First-principles data

Mn3P3N8 (R-3m)
functional: GGA-PBE
mass per unit volume: 5.16 g/cm³
crystal binding energy relative to isolated atoms: 4.78 eV/atom
DOS at the Fermi level: 0.21 per eV per atom

Zr3B4H3 (R-3m)
functional: GGA-PBE
V/N: 8.9 Å³/atom

Ag4AuSbTe4 (Cmc2_1)
functional: r2SCAN+rVV10
bulk modulus: 40 GPa

ScPa3S4 (Pm-3m)
functional: r²SCAN
shear modulus: 49 GPa
modulus of elasticity in tension: 130 GPa

Sr2AuO2I (R-3m)
functional: HSE
calculated Eg: 3.53 eV

K2Be5H12 (P-4)
functional: r²SCAN
V/N: 11.7 Å³/atom

Cs2ZrF6 (P-3m1)
functional: HSE
calculated minimum direct energy gap: 9.27 eV
mass per unit volume: 4.23 g/cm³
decomposition energy (negative if stable): -51 meV/atom

tetragonal β-Bi2O3, start: r²SCAN
functional: GW (G0W0@r2SCAN)
calculated Eg: 2.69 eV
expt.: band gap 2.58 eV (β, tetragonal)

Li4ZnN2 (Immm), no spin
functional: r²SCAN
formation energy per atom: -0.44 eV/atom

Mo3O7 (I-4m2)
functional: GGA-PBEsol
formation energy per atom: -1.93 eV/atom

Cs2NaLaAs2 (P-4m2)
functional: r²SCAN
V/N: 37.0 Å³/atom

Co3Fe6Ga3O16 (Pm)
functional: r2SCAN+U
calculated Eg: 0.36 eV

CuMnF6 (P2/c)
functional: r²SCAN
largest altermagnetic splitting between spin-up and spin-down bands: 0.03 eV
mean altermagnetic band splitting: 0.006 eV
stabilization energy of the best altermagnetic state over the best non-altermagnetic state: 4.7 meV per magnetic atom

Tl2Ag2SnTe4 (Ibam)
functional: r2SCAN+rVV10
V/N: 31.6 Å³/atom

Ca2MnAs2 (P4_2/mcm)
functional: r²SCAN
net spin moment: 0.00 Bohr magnetons per atom

K2HgSnPo4 (I-42m)
functional: r2SCAN+rVV10
V/N: 35.8 Å³/atom